Computed values

Formula  Space group  System  measured  Functional  Remark  Result
InGaSSe  P3m1  Cl substituting for S (next to 3 In), 1 in 8  -  PBE+D3(BJ)  -  substitution energy 0.61 eV
Nb2TiMoS8  Pm  -  -  DFT-PBE  -  density of states within about 0.4 eV of the Fermi level 0.593 states/eV per atom
TlIn  R3̄m, #166  Cd_Tl, 25% Cd doping  -  DFT-PBE  -  density of states within about 0.4 eV of the Fermi level 0.499 states/eV per atom
ZrAl3-type Pd₃Tl  -  neutral Tl_Pd (site 3 of 3), calculated in a cell of 32 atoms  -  DFT-r2SCAN  -  density of states within about 0.4 eV of the Fermi level 0.340 states/eV per atom
ordered Ti₀.₅Zr₀.₅O₂  I4̄m2, #119  -  Ti0.5Zr0.5O2 (orthorhombic, Pbcn): density = 5.15 g/cm³ (theoretical density from unit cell)  DFT-PBEsol  -  lattice constant a 3.887 Å; lattice constant c 10.14 Å; density 4.400 g/cm³; mean distance to the nearest neighbour 1.980 Å; mean distance from Ti to its 6 nearest neighbours 1.974 Å
Ti3MoCN  Imm2  (010) surface, 6.3 Å film  -  DFT (LDA)  -  work function 3.80 eV
ScIn₂AlN₄  P4̄2m, #111  Hg_Al, sublattice concentration 1/4  -  DFT-r2SCAN  -  net spin moment of the cell 1 μB; largest spin moment on one atom 0.142 μB
chalcopyrite zinc silicon arsenide(110) surface  -  7.9 Å slab  -  DFT-PBEsol  -  ionization potential 5.11 eV
In₂GaB₃N₃P₃  P31m, #157  -  -  PET-MAD-S 1.6 (machine-learned potential)  -  bulk modulus 145 GPa
orthorhombic germanium selenide  -  isolated sheet, number of layers: 1  -  rev-vdW-DF2  -  mean distance to the nearest neighbour 2.541 Å; height between the outermost atoms 2.603 Å; lattice constant a 3.954 Å; lattice constant b 4.240 Å
MgSn₂O₃(010) surface  P2₁/m, #11  6.0 Å slab  -  DFT (LDA)  -  calculated smallest direct gap 1.608 eV
ordered In₀.₅Ga₀.₅N  Pmn2₁, #31  -  -  RPBE  doubtful: it includes the strain energy of another functional's geometry  energy of formation -0.09 eV per atom
WVS₄  P6̄m2, #187  As_S (next to 3 W), sublattice concentration 1/16  -  DFT-PBE  -  density of states within about 0.4 eV of the Fermi level 0.437 states/eV per atom; spin polarisation near the Fermi level -17.72 %; net spin moment of the cell 2.749 μB; largest spin moment on one atom 0.654 μB
brookite titanium dioxide  Pbca, #61  -  band gap = 3.14 eV (brookite)  DFT (LDA)  -  calculated smallest direct gap 2.257 eV
Cd12S10TeSe  P1  -  -  BLYP+D3  -  mean electron mass 0.11 electron masses
Cu3Au-type ZrIr₃  -  -  -  PBE+SOC  -  density of states within about 0.2 eV of the Fermi level 0.738 states/eV per atom; mean Fermi velocity 4.677 10⁵ m/s